At the r²SCAN level, a Ga atom (neighbours O at 1.81, 1.81 and 1.84 Å; H at 1.73 Å; nearest metal Zn at 2.72 Å; 1.73 Å from the defect) at an O vacancy holding two H (charge 0; as two H on metals; the missing O was bonded to 1 Ga and 2 Zn; nearest metals Zn at 1.8 Å, Zn at 1.9 Å, Ga at 2.4 Å, Zn at 3.3 Å and Ga at 3.3 Å) in a-InGaZnO (In:Ga:Zn = 1:1:4) (remark: not checked against measurements; a learned potential made the glass; with the core hole its sign may differ) shows an initial-state gallium 1s core-electron binding energy minus its mean value in the film without defects of 0.69 eV and a Ga 1s BE shift (initial state only, same atom, defective minus pristine) of 0.61 eV.

According to r2SCAN-D4/SMD//B3LYP-D4, the Zr-O bond-breaking step in the wet etch of Zr(OH)3-OSi(OH)3 (cluster model of Zr silicate) by aqueous H2O2 (O-O bond retained) (explicit solvation by 3 further H2O, 1 mol dm⁻³ etchant, mechanism in which the metal first coordinates the new ligand) (remark: this method missed its lab check; the metal has fewer neighbors than in many solids, so may react far more easily than its film; the metal may hold too few waters; ωB97M-V's barriers on metals are below measured ones; forms with a further bridge, which can be much lower, were left out) has an activation free energy at 25 °C (largest rise from the reactants or any earlier minimum) of 36.0 kJ mol⁻¹ and a lg(k/s⁻¹) per bond from Eyring theory at 25 °C and c(etchant) = 1 mol/L of 6.5.